Calculated properties

[LAK on r²SCAN geometries] amorphous InGaZnO4 of low density (5.53 g/cm³), O atom (bonded to 1 In and 2 Zn; 3.10 Å from the defect) at an O vacancy (charge +2; the missing O was bonded to 1 In, 2 Ga and 1 Zn; nearest metals In at 2.4 Å, Ga at 2.5 Å, Zn at 2.5 Å, Ga at 2.7 Å and Ga at 3.3 Å) (remark: such values missed their lab check; a learned potential made the glass): quadrupole coupling C_Q of ¹⁷O = 5.12 MHz
[HSE06 on r²SCAN geometries] amorphous phase of In-Ga-Zn-O with 3:2:1 cation stoichiometry, O atom (bonded to 2 In and 1 Ga; 2.00 Å from the defect) at interstitial H (charge +1; as a hydroxyl; nearest metals In at 2.6 Å, Ga at 2.6 Å, In at 2.8 Å, In at 3.1 Å and In at 3.1 Å) (remark: such values missed their lab check; a learned potential made the glass; includes a lasting rearrangement of the glass): quadrupole coupling C_Q of ¹⁷O = 4.87 MHz
[LAK on r²SCAN geometries] amorphous phase of In-Ga-Zn-O with 1:3:6 cation stoichiometry, O atom (bonded to 1 Ga and 3 Zn; 3.54 Å from the defect) at an O vacancy (charge +2; the missing O was bonded to 1 Ga and 3 Zn; nearest metals Ga at 2.1 Å, Zn at 2.4 Å, Zn at 2.4 Å, Zn at 2.6 Å and Zn at 2.9 Å) (remark: such values missed their lab check; a learned potential made the glass; includes a lasting rearrangement of the glass): quadrupole coupling C_Q of ¹⁷O = 3.15 MHz
[HSE06 on r²SCAN geometries] amorphous Ga-Zn-O with Ga:Zn = 5:1, O atom (bonded to 4 Ga; 3.92 Å from the defect) at interstitial H (charge -1; as H on metal; nearest metals Ga at 1.7 Å, Ga at 2.0 Å, Ga at 2.5 Å, Zn at 2.9 Å and Ga at 3.1 Å) (remark: such values missed their lab check; a learned potential made the glass; usually not the lowest form at this charge): quadrupole coupling C_Q of ¹⁷O = 3.60 MHz
[HSE06 on r²SCAN geometries] amorphous phase of In-Ga-Zn-O with 1:1:2 cation stoichiometry, O atom (bonded to 1 In, 1 Ga and 1 Zn; 2.96 Å from the defect) at an O vacancy (charge +2; the missing O was bonded to 1 In and 2 Ga; nearest metals In at 2.2 Å, Ga at 3.0 Å, Ga at 3.0 Å, Zn at 3.1 Å and Ga at 3.4 Å) (remark: such values missed their lab check; a learned potential made the glass): quadrupole coupling C_Q of ¹⁷O = 5.07 MHz
[LAK on r²SCAN geometries] amorphous phase of In-Ga-Zn-O with 4:1:1 cation stoichiometry, O atom (bonded to 2 In, 1 Ga and 1 Zn at 2.00 to 2.28 Å), defect-free, quenched sample 4 (remark: such values missed their lab check; a learned potential made the glass; the sign means little, as η is near 1): quadrupole coupling C_Q of ¹⁷O = -4.02 MHz
[HSE06 on r²SCAN geometries] amorphous phase of In-Ga-Zn-O with 2:1:1 cation stoichiometry, O atom (neighbours Ga at 1.87 Å (which has 3 O), Zn at 2.02 Å (4 O), In at 2.22 Å (5 O), In at 2.31 Å (6 O); 2.91 Å from the defect) at interstitial H (charge -1; as H on metal; nearest metals Ga at 1.5 Å, In at 2.3 Å, In at 2.9 Å, In at 3.1 Å and In at 3.3 Å) (remark: such values missed their lab check; a learned potential made the glass; usually not the lowest form at this charge; includes a lasting rearrangement of the glass): quadrupole coupling C_Q of ¹⁷O = -3.15 MHz, field-gradient asymmetry η = 0.38
[r²SCAN] amorphous In-Ga oxide (In:Ga = 2:1), O atom (bonded to 3 In and 1 Ga; 2.95 Å from the defect) at an O vacancy (charge +2; the missing O was bonded to 2 In and 1 Ga; nearest metals Ga at 1.8 Å, In at 2.5 Å, In at 2.6 Å, In at 2.9 Å and In at 3.4 Å) (remark: such values missed their lab check; a learned potential made the glass; includes a lasting rearrangement of the glass): quadrupole coupling C_Q of ¹⁷O = 1.96 MHz, field-gradient asymmetry η = 0.59
[r²SCAN] amorphous In-Ga-Zn oxide (In:Ga:Zn = 4:2:3), O atom (bonded to 3 In and 1 Zn at 2.07 to 2.20 Å), defect-free, quenched sample 1 (remark: such values missed their lab check; a learned potential made the glass): quadrupole coupling C_Q of ¹⁷O = -1.84 MHz, field-gradient asymmetry η = 0.28
[LAK on r²SCAN geometries] amorphous In-Zn-O with In:Zn = 5:1, O atom (neighbours In at 2.09 Å (which has 6 O), In at 2.11 Å (6 O), In at 2.19 Å (5 O); 3.45 Å from the defect) at an O vacancy (charge 0; the missing O was bonded to 4 In; nearest metals In at 2.1 Å, In at 2.2 Å, In at 2.6 Å, In at 2.7 Å and Zn at 3.3 Å) (remark: such values missed their lab check; a learned potential made the glass; the structure isn't a minimum in HSE06): quadrupole coupling C_Q of ¹⁷O = 4.78 MHz, field-gradient asymmetry η = 0.73
[r²SCAN] amorphous phase of In-Ga-Zn-O with 3:1:2 cation stoichiometry, O atom (bonded to 1 In, 1 Ga and 2 Zn; 2.66 Å from the defect) at interstitial H (charge +1; as a hydroxyl; nearest metals In at 2.6 Å, In at 2.6 Å, In at 2.7 Å, Ga at 2.8 Å and Ga at 2.9 Å) (remark: such values missed their lab check; a learned potential made the glass): quadrupole coupling C_Q of ¹⁷O = 2.39 MHz, field-gradient asymmetry η = 0.31
[HSE06 on r²SCAN geometries] amorphous In-Zn oxide (In:Zn = 1:3), O atom (bonded to 1 In and 3 Zn; 2.64 Å from the defect) at interstitial H (charge -1; as a hydroxyl; nearest metals Zn at 2.2 Å, Zn at 2.3 Å, In at 2.5 Å, In at 2.6 Å and In at 2.6 Å) (remark: such values missed their lab check; a learned potential made the glass; it may ionize in a larger cell; metals trap two of the electrons, and in HSE06 such forms are almost never as stable as charge +1; includes a lasting rearrangement of the glass): quadrupole coupling C_Q of ¹⁷O = -1.25 MHz
[HSE06 on r²SCAN geometries] amorphous In-Ga-Zn oxide (In:Ga:Zn = 1:1:4), O atom (bonded to 2 Ga and 1 Zn; 3.87 Å from the defect) at an O vacancy (charge +2; the missing O was bonded to 1 In, 1 Ga and 2 Zn; nearest metals Zn at 1.7 Å, Zn at 2.1 Å, Ga at 2.3 Å, In at 2.7 Å and Zn at 3.1 Å) (remark: such values missed their lab check; a learned potential made the glass): quadrupole coupling C_Q of ¹⁷O = 5.84 MHz
[HSE06 on r²SCAN geometries] amorphous In-Zn-O with In:Zn = 1:1, O atom (bonded to 3 In and 1 Zn; 2.53 Å from the defect) at interstitial H (charge -1; as H on metal; nearest metals In at 1.8 Å, Zn at 1.9 Å, In at 2.5 Å, In at 2.8 Å and Zn at 2.8 Å) (remark: such values missed their lab check; a learned potential made the glass; usually not the lowest form at this charge): quadrupole coupling C_Q of ¹⁷O = 1.34 MHz
[r²SCAN] amorphous phase of In-Ga-Zn-O with 2:1:2 cation stoichiometry, O atom (bonded to 2 Ga and 2 Zn at 1.85 to 2.36 Å), defect-free, quenched sample 3 (remark: such values missed their lab check; a learned potential made the glass): quadrupole coupling C_Q of ¹⁷O = 2.60 MHz, field-gradient asymmetry η = 0.58
[r²SCAN] amorphous In-Ga-O with In:Ga = 3:1, O atom (bonded to 3 In; to 4 In without the defect; 3.52 Å from the defect) at interstitial H (charge -1; as H on metal; nearest metals In at 1.9 Å, In at 2.0 Å, Ga at 3.0 Å, In at 3.1 Å and In at 3.4 Å) (remark: such values missed their lab check; a learned potential made the glass; usually not the lowest form at this charge; includes a lasting rearrangement of the glass): quadrupole coupling C_Q of ¹⁷O = -3.50 MHz, field-gradient asymmetry η = 0.77